crystal	symmetry	case	method	ionization potential [eV]
tetragonal ordered CdTe0.25Se0.25S0.5(110) slab	I-42m	Cd-terminated, with 2 S beneath, from the bulk band edges	r2SCAN+rVV10	5.79
monoclinic silver tellurite(011) slab	P21/c	O-terminated, with Te beneath, from the bulk band edges	HSE06	5.79